With LC-ωPBE-D3(BJ)/SMD//B3LYP-D4, we obtain for the reaction of H$_{3}$PO$_{4}$ with the Si native oxide cluster model Si(OSiH$_{3}$)$_{3}$-H in water, breaking the Si–H bond (microsolvated by 3 extra waters, 1 mol/L etchant, associative route) (remark: this method missed its lab check; in ωB97M-V/SMD it lies below a neighboring minimum, so is no barrier from that side) a free energy of TS1 (Si–O formation with H transfer) relative to the isolated reactants at 25 °C of 62.7 kJ/mol. With r2SCAN, we obtain for an O atom (bonded to 2 In and 2 Ga; 2.66 Å from the defect) at interstitial H (charge -1; as H on metal; nearest metals Ga at 1.8 Å, In at 2.0 Å, Zn at 2.4 Å, In at 2.5 Å and Ga at 2.8 Å) in amorphous 3:2:1 indium-gallium-zinc oxide (remark: such values missed their lab check; a learned potential made the glass; usually not the lowest form at this charge; includes a lasting rearrangement of the glass; the sign means little, as η is near 1) a C_Q (e²qQ/h) of ¹⁷O of -2.31 MHz and an EFG tensor asymmetry of 1. Calculations on interstitial hydrogen in low-density amorphous InGaZnO$_{4}$ (4.75 g/cm³) (168-atom model no. 5) with HSE06 (remark: a learned potential made the glass; the activation energy is too high, to judge by measurements) yield a long-range diffusion barrier relative to the most stable site, q = +1 of 1.58 eV. With RPBE//PBE0-D3(BJ), we obtain for the gas-phase reaction WH2Cp2 → WHCp2 + H (remark: not checked against measurements) a ΔH$_{r}$(T = 298 K) of 285.2 kJ/mol.